PBEsol run on tetragonal SrAuSi3 (100) surface (space group I4mm), 4.4 Å slab finished: specific surface energy = 0.88 J m⁻²